Computed values

rev-vdW-DF2 predicts that monolayer PtSSe on monolayer ZrS2, Se-Pt-S from the bottom, in AbC CbA stacking (site letters run upward, cations lowercase and anions uppercase, layers constrained to equal in-plane lattice constants) (remark: not checked against measurements) has a dipole potential step (upper vacuum relative to lower vacuum) of -454.3 mV.

HSE06-D3(BJ) on r2SCAN+rVV10 geometries gives a bilayer of GaSe-type Ga2SeTe (Te-Ga-Ga-Se from the bottom) on ZrSe2 in AbC BccB stacking (site letters run upward, cations lowercase and anions uppercase, layers constrained to equal in-plane lattice constants) (remark: not checked against measurements) a dipole potential step (upper vacuum relative to lower vacuum) of -295.7 mV.

optB86b-vdW gives a bilayer of GaSe-type GaInS2 (S-In-Ga-S from the bottom) on HfSe2 in AbC BaaB stacking (site letters run upward, cations lowercase and anions uppercase, layers constrained to equal in-plane lattice constants) (remark: not checked against measurements) a dipole potential step (upper vacuum relative to lower vacuum) of 262.3 mV, an ω_shear (rigid layers) of 11.7 cm⁻¹ and a layer-breathing mode (LBM) frequency for rigid layers of 27.2 cm⁻¹.

rev-vdW-DF2 predicts that a bilayer of GaSe-type GaInS2 (S-In-Ga-S from the bottom) on GaSe in AbbA CbbC stacking (site letters run upward, cations lowercase and anions uppercase, layers constrained to equal in-plane lattice constants) (remark: not checked against measurements) has a dipole potential step (upper vacuum relative to lower vacuum) of 232.4 mV, an ω_shear (rigid layers) of 14.5 cm⁻¹ and a layer-breathing mode (LBM) frequency for rigid layers of 25.5 cm⁻¹.